DFT results

Calculations on AuAsSe in Cm (on the lattice of AuAsTe) with r2SCAN+D3(BJ) (remark: without LO-TO splitting) yield an ω_max(Γ) of 257 cm⁻¹.
With GGA-PBEsol, we obtain for CdHg3Se2Te2 in Cmm2 (remark: without LO-TO splitting) an ω_max(Γ) of 171 cm⁻¹.
Calculations on Cs2LiAgThO4 in Cm with r²SCAN (remark: without LO-TO splitting) yield an ω_max(Γ) of 592 cm⁻¹.
Calculations on LaIrGeN in P4/nmm, no. 129 with GGA-PBEsol (remark: without LO-TO splitting) yield an ω_max(Γ) of 665 cm⁻¹.
With r²SCAN, we obtain for MgY3O in Pm-3m, no. 221 (remark: without LO-TO splitting) an ω_max(Γ) of 355 cm⁻¹.
With PET-OMat-S (machine-learned potential), we obtain for D03 Fe3Al (+3.6% (111) biaxial strain, out-of-plane dimension fixed) (remark: without LO-TO splitting) an ω_max(Γ) of 341 cm⁻¹.
With optB88-vdW, we obtain for PdSb2 in Fm-3m (remark: without LO-TO splitting) an ω_max(Γ) of 114 cm⁻¹.
With Stillinger-Weber (force field), we obtain for HgZnSeTe in R3m (remark: without LO-TO splitting) an ω_max(Γ) of 306 cm⁻¹.